Computed values

An O atom (bonded to H and P; donating an H bond to O; one of 2 alike) of intact adsorbed BuPO3H2 on hydroxylated (-111) surface of monoclinic ZrO<sub>2</sub> with 4.5 bridging OH groups per nm² (coverage 0.75 per nm²) was studied in r2SCAN ΔSCF on r2SCAN+rVV10 geometries (remark: not checked against measurements; at best metastable, as a reacted form is lower), where its core-level O 1s binding-energy shift (relative to O bonded to H and P in gaseous BuPO3H2) equals -2.15 eV, its initial-state part of the O 1s shift (relative to O bonded to H and P in gaseous BuPO3H2) equals -0.59 eV and its final-state (screening) part of the O 1s shift (relative to O bonded to H and P in gaseous BuPO3H2) equals -1.56 eV.

An O atom (bonded to 2 Si at 1.62 to 1.64 Å and 1 In at 2.48 Å; 5.0 Å from the defect's centre; 0.5 Å into the amorphous SiO2 from the interface) at an O vacancy (charge 0; 2.9 Å into the amorphous SiO2 from the interface) in a stack of a-SiO<sub>2</sub>-coated a-InGaZnO<sub>4</sub> (model structure 2) was studied in PBEsol ΔSCF on HSE06 geometries (remark: atoms' shifts narrowly missed their lab check; one small model of the interface; includes a wider rearrangement of the stack; atoms move off their sites; the carrier is trapped on other atoms nearby; includes this model's interface dipole; not converged with the cell's size), where its O 1s binding energy shift relative to the average inside the defect-free amorphous InGaZnO<sub>4</sub> equals 1.93 eV and its O 1s core-level shift in the initial-state approximation, relative to the average for atoms inside the amorphous InGaZnO<sub>4</sub> in the absence of the defect equals 0.53 eV.

Within r2SCAN ΔSCF on HSE06 geometries, an O atom (bonded to 2 Si at 1.65 to 1.66 Å with an angle of 144°; 5.8 Å from the defect's centre; 0.1 Å into the Si0.75Ge0.25 from the Si0.75Ge0.25/SiO2 interface at the channel's upper face) at interstitial H (charge 0; spin moment 1 μB; 1.4 Å into the amorphous SiO2 from the Si0.75Ge0.25/SiO2 interface at the channel's upper face) in a stack of HfO<sub>2</sub>/SiO<sub>2</sub> bilayer on (001)-oriented Si<sub>0.75</sub>Ge<sub>0.25</sub> epitaxially strained to the Si lattice (remark: atoms' shifts narrowly missed their lab check; one small model of the interface; the alloy is an ordered stand-in; the mean of any spin-split line; includes this model's interface dipole) is found to have an O 1s CLS vs. the average BE in the interior of the defect-free a-SiO<sub>2</sub> layer atop the channel of -1.01 eV.

An O atom (bonded to 2 Si at 1.61 to 1.63 Å with an angle of 171°; 2.7 Å from the defect's centre; 1.4 Å into the amorphous SiO2 from the interface at the C face (000-1) of 4H-SiC) at a C dangling bond (backed by three Si) with added F (charge 0; 0.2 Å into the 4H-SiC from the interface at the C face (000-1) of 4H-SiC) in a stack of nitrided SiO2 on the polar faces of 4H-SiC was studied in r2SCAN ΔSCF on HSE06 geometries (remark: atoms' shifts narrowly missed their lab check; one small model of the interface), where its O 1s chemical shift relative to the same atom in the absence of the defect equals -0.18 eV.

An O atom (neighbours Ga at 1.87 Å (which has 4 O), Ga at 1.88 Å (4 O), In at 2.21 Å (5 O)) in amorphous InGaZnO4 (cooled at 3 K/ps) (defect-free, quenched sample 6) was studied in HSE06 ΔSCF on r2SCAN geometries (remark: not checked against measurements; a learned potential made the glass), where its ΔE<sub>B</sub>(O 1s) with respect to the pristine-film O average equals 0.13 eV.

Within PBEsol ΔSCF on r2SCAN+rVV10 geometries, an O atom (in C4H12NO3Si; bonded to 2 O; accepting an H bond from O) of the adsorbed product of the step O-SiH2(NHtBu)* + O3 → O-SiH(NHtBu)(OOOH)* (earlier: SiH2(NHtBu)2 binds at O-H and loses NHtBu as tBuNH2) on (101) surface of α-cristobalite SiO<sub>2</sub> with a single-silanol density of 4.9 nm⁻² (coverage 0.61 per nm²) (remark: not checked against measurements; the product may have lower forms; less sure, as electrons probably drifted into a level that the hole pulls down) is found to have an O 1s binding energy shift referenced to O bonded to 2 O in the free O<sub>3</sub> molecule of -6.17 eV.

An O atom (bonded to 1 Al at 1.77 Å and 3 Zr at 2.00 to 2.72 Å; 2.2 Å from the defect's centre; 0.3 Å into the amorphous ZrO2 from the interface) at an O vacancy (charge 0; 0.5 Å into the amorphous Al2O3 from the interface) in a stack of amorphous ZrO2 on amorphous Al2O3 was studied in HSE06 ΔSCF (remark: atoms' shifts narrowly missed their lab check; one small model of the interface), where its O 1s binding energy shift relative to the average inside the defect-free amorphous ZrO<sub>2</sub> equals 0.78 eV.

Within r2SCAN ΔSCF, an O atom (neighbours Zn at 1.94 Å (which has 4 O), Zn at 1.96 Å (3 O), In at 2.26 Å (5 O), In at 2.32 Å (6 O); 2.61 Å from the defect) at an O vacancy holding one H (charge +1; as H on metal; the missing O was bonded to 4 Zn; nearest metals Zn at 1.9 Å, Zn at 1.9 Å, Zn at 2.0 Å, Zn at 2.5 Å and Zn at 3.5 Å) in indium zinc oxide (amorphous, 1 In per 2 Zn) (remark: not checked against measurements; a learned potential made the glass; without the cell's charged background, about 0.2 eV higher per unit of positive charge) is found to have a ΔE<sub>B</sub>(O 1s) with respect to the pristine-film O average of 0.18 eV.

Within r2SCAN ΔSCF on r2SCAN+rVV10 geometries, an O atom (bonded to C, and to Hf of the surface; accepting an H bond from O) of intact adsorbed acetylacetone (enol) on fluorinated monoclinic HfO2(001), with 7.6 bridging F per nm² (coverage 0.95 per nm²) (remark: not checked against measurements; one of several forms of this termination; the surface is metastable, as it has a lower form) is found to have a shift in oxygen 1s binding energy from that of oxygen bonded to carbon in acetylacetone vapor of 1.10 eV, an initial-state part of the O 1s shift (relative to O bonded to C in gaseous Hacac) of 2.29 eV and a ΔBE_fs(O 1s) relative to O bonded to C in gas-phase Hacac of -1.19 eV.

Within LAK ΔSCF on r2SCAN geometries, the O atom (of those within 4 Å) whose 1s level changes most at an O vacancy (charge +2) in indium zinc oxide (amorphous, 1 In per 1 Zn) (remark: not checked against measurements; a learned potential made the glass; without the cell's charged background, about 0.2 eV higher per unit of positive charge; some sites aren't minima in HSE06; some sites include a lasting rearrangement of the glass) is found to have an O 1s core-level shift (CLS) from the mean O 1s binding energy of the defect-free film, averaged over the 6 sites with 1 In and 3 Zn nearest neighbours of 0.61 eV.

Within LAK ΔSCF on r2SCAN geometries, the O atom (of those within 4 Å) whose 1s level changes most at an O vacancy (charge +2) in amorphous indium gallium zinc oxide with an atomic ratio of In:Ga:Zn = 2:3:1 (remark: not checked against measurements; a learned potential made the glass; without the cell's charged background, about 0.2 eV higher per unit of positive charge; some sites include a lasting rearrangement of the glass) is found to have a mean shift in O 1s core-electron binding energy (ΔCEBE) across the 4 sites whose first coordination shell is 1 In, 2 Ga and 1 Zn, measured from the O average in the defect-free film of 0.37 eV.

Within r2SCAN ΔSCF, an O atom (neighbours Zn at 2.00 Å (which has 5 O), In at 2.09 Å (6 O), In at 2.12 Å (6 O); 2.66 Å from the defect) at an O vacancy (charge +2; the missing O was bonded to 4 In; nearest metals In at 2.0 Å, In at 2.5 Å, In at 2.9 Å, In at 3.0 Å and Zn at 3.2 Å) in indium zinc oxide (amorphous, 5 In per 1 Zn) (remark: not checked against measurements; a learned potential made the glass; includes a lasting rearrangement of the glass; without the cell's charged background, about 0.2 eV higher per unit of positive charge) is found to have a ΔE<sub>B</sub>(O 1s) with respect to the pristine-film O average of -0.76 eV.

An O atom (bonded to 2 Si at 1.60 to 1.63 Å with an angle of 136°; 4.9 Å from the defect's centre; 1.7 Å into the amorphous SiO2 from the SiO2/HfO2 interface nearest the channel's upper face) at an O vacancy (charge 0; 0.1 Å into the amorphous HfO2 from the SiO2/HfO2 interface nearest the channel's upper face) in a stack of film of HfO<sub>2</sub> on SiO<sub>2</sub>-covered Si(001) was studied in HSE06 ΔSCF (remark: atoms' shifts narrowly missed their lab check; one small model of the interface; includes a wider rearrangement of the stack; atoms move off their sites), where its O 1s CLS vs. the average BE in the interior of the defect-free a-SiO<sub>2</sub> layer atop the channel equals -0.09 eV.

An O atom (of a hydroxyl; neighbours Ga at 1.88 Å (which has 4 O), Ga at 1.89 Å (5 O); H at 1.043 Å; 1.04 Å from the defect) at interstitial H (charge +1; as a hydroxyl; nearest metals Ga at 2.3 Å, Ga at 2.6 Å, Ga at 2.8 Å, Ga at 2.8 Å and Ga at 2.8 Å) in indium gallium oxide (amorphous, 1 In per 5 Ga) was studied in HSE06 ΔSCF on r2SCAN geometries (remark: a learned potential made the glass; without the cell's charged background, about 0.2 eV higher per unit of positive charge), where its ΔE<sub>B</sub>(O 1s) with respect to the pristine-film O average equals 1.49 eV.

Within LAK ΔSCF on r2SCAN geometries, an O atom (of a hydroxyl; neighbours Ga at 2.08 Å (which has 5 O), Ga at 2.12 Å (5 O), In at 2.28 Å (3 O); H at 0.974 Å; 0.97 Å from the defect) at interstitial H (charge -1; as a hydroxyl; nearest metals Ga at 2.4 Å, Ga at 2.5 Å, In at 2.5 Å, Ga at 3.3 Å and Ga at 3.5 Å) in amorphous In-Ga-Zn oxide (In:Ga:Zn = 1:4:1) (remark: a learned potential made the glass; the structure isn't a minimum in HSE06; metals trap two of the electrons, and in HSE06 such forms are almost never as stable as charge +1; includes a lasting rearrangement of the glass; without the cell's charged background, about 0.2 eV higher per unit of positive charge) is found to have a ΔE<sub>B</sub>(O 1s) with respect to the pristine-film O average of 1.43 eV.

Within r2SCAN ΔSCF, an O atom (of a hydroxyl; neighbours In at 2.17 Å (which has 6 O), In at 2.20 Å (6 O), In at 2.44 Å (6 O); H at 1.020 Å; 1.02 Å from the defect) at interstitial H (charge +1; as a hydroxyl; nearest metals In at 2.5 Å, In at 2.6 Å, In at 2.8 Å, Ga at 2.8 Å and In at 3.1 Å) in amorphous In-Ga oxide (In:Ga = 2:1) (remark: a learned potential made the glass; without the cell's charged background, about 0.2 eV higher per unit of positive charge) is found to have a ΔE<sub>B</sub>(O 1s) with respect to the pristine-film O average of 1.21 eV.

An O atom (neighbours Ga at 1.86 Å (which has 4 O), Ga at 1.89 Å (4 O), Ga at 2.00 Å (4 O); 2.58 Å from the defect) at an O vacancy holding one H (charge +1; as H on metal; the missing O was bonded to 2 Ga and 1 Zn; nearest metals Ga at 1.7 Å, Zn at 1.8 Å, Ga at 3.0 Å, Zn at 3.3 Å and Ga at 3.5 Å) in gallium zinc oxide (amorphous, 2 Ga per 1 Zn) was studied in HSE06 ΔSCF on r2SCAN geometries (remark: not checked against measurements; a learned potential made the glass; without the cell's charged background, about 0.2 eV higher per unit of positive charge), where its ΔE<sub>B</sub>(O 1s) with respect to the pristine-film O average equals 0.20 eV.

Within r2SCAN ΔSCF on r2SCAN+rVV10 geometries, an O atom (in CO; bonded to C; one of 2 alike) of the adsorbed product of the step Co(C5H5)(CO)* → Co(C5H5)* + CO* (earlier: CoCp(CO)2 dissociates at its bond to CO) on bare (0001)-oriented cobalt surface (coverage 1.19 per nm²) (remark: not checked against measurements; the product may have lower forms) is found to have an E<sub>B</sub>(O 1s) plus adsorbate-free surface work function, minus E<sub>B</sub> of O bonded to C in gaseous CoCp(CO)2 of -1.99 eV, an initial-state part of the O 1s shift (relative to O bonded to C in gaseous CoCp(CO)2, after adding the adsorbate-free surface's work function) of 0.58 eV and a final-state (screening) part of the O 1s shift (relative to O bonded to C in gaseous CoCp(CO)2, after adding the adsorbate-free surface's work function) of -2.57 eV.

Within r2SCAN ΔSCF on r2SCAN+rVV10 geometries, an O atom (in C3CoNO4; bonded to C; O-C 1.13 Å) of reacted Co(CO)3(NO) (split into C2CoNO3 (on Ir) and CO (on Ir and O)) on Ir(111)-(2×2)-O (θ = 1/4, fcc sites) (coverage 0.98 per nm²) (remark: not checked against measurements; other products may be lower; a charge-transfer final state, so the main line may lie higher) is found to have a BE(O 1s) + Φ(adsorbate-free surface) − BE(O 1s, O bonded to C in Co(CO)<sub>3</sub>(NO) gas) of -1.53 eV and an electronic relaxation part of the work-function-corrected oxygen 1s XPS shift vs. O attached to C in Co(CO)<sub>3</sub>(NO) vapour (Φ of the adsorbate-free surface added) of -2.16 eV.

Si on Y's site next to a vacancy of Y in cubic Y2O3 in Ia-3 (charge -2, on the Y site with 6 O at 2.25 to 2.33 Å, atom: O with 3 Y at 2.13 to 2.22 Å, 2.6 Å from the defect) was studied in PBEsol ΔSCF on r2SCAN geometries (remark: such values missed their lab check), where its E<sub>B</sub>(O 1s) − E<sub>B</sub>(O 1s, perfect crystal) equals -1.22 eV.

Within HSE06 ΔSCF on r2SCAN geometries, an O atom (neighbours Ga at 1.89 Å (which has 5 O), Zn at 1.99 Å (4 O), Zn at 1.99 Å (4 O), Zn at 2.00 Å (4 O)) in amorphous indium gallium zinc oxide with an atomic ratio of In:Ga:Zn = 1:3:2 (defect-free, quenched sample 8) (remark: not checked against measurements; a learned potential made the glass) is found to have a ΔE<sub>B</sub>(O 1s) with respect to the pristine-film O average of -0.24 eV.

An O atom (bonded to 2 Al at 1.85 to 1.98 Å and 2 Zn at 2.03 to 2.05 Å; 2.2 Å from the defect's centre; 0.3 Å into the amorphous Al2O3 from the interface) at an O vacancy (charge +2; 0.1 Å into the amorphous Al2O3 from the interface) in a stack of amorphous Al<sub>2</sub>O<sub>3</sub>/amorphous InGaZn<sub>4</sub>O<sub>7</sub> heterostructure was studied in HSE06 ΔSCF (remark: atoms' shifts narrowly missed their lab check; one small model of the interface; includes a wider rearrangement of the stack), where its O 1s binding energy shift relative to the average inside the defect-free amorphous Al<sub>2</sub>O<sub>3</sub> equals 0.40 eV.

Within r2SCAN ΔSCF, a V<sub>Al</sub>-H<sub>i</sub> pair in rhombohedral perovskite AlLaO<sub>3</sub> (charge -2, atom: O with 1 Al at 1.81 Å and 4 La at 2.39 to 2.77 Å, 2.0 Å from the defect) (remark: such values missed their lab check) is found to have an E<sub>B</sub>(O 1s) − E<sub>B</sub>(O 1s, perfect crystal) of -1.11 eV, an O 1s BE shift due to initial-state effects, relative to the perfect lattice of -0.93 eV and a core-hole screening component of the oxygen 1s XPS chemical shift vs. the defect-free crystal of -0.18 eV.

Within LAK ΔSCF on r2SCAN geometries, an O atom (neighbours Zn at 1.90 Å (which has 4 O), Zn at 1.97 Å (4 O), Zn at 2.00 Å (4 O), Zn at 2.09 Å (5 O); 3.06 Å from the defect) at an O vacancy with one H 4.0 Å away (charge -1; as H on metal; the missing O was bonded to 2 Ga and 2 Zn; the metals nearest to the vacant site are Ga at 1.3 Å, Zn at 1.8 Å, Zn at 2.0 Å, Zn at 3.1 Å and Ga at 3.6 Å) in amorphous indium gallium zinc oxide with an atomic ratio of In:Ga:Zn = 1:3:6 (remark: not checked against measurements; a learned potential made the glass; metals trap two of the electrons, and in HSE06 such forms are almost never as stable as charge +1; includes a lasting rearrangement of the glass; without the cell's charged background, about 0.2 eV higher per unit of positive charge) is found to have a ΔE<sub>B</sub>(O 1s) with respect to the pristine-film O average of -0.19 eV.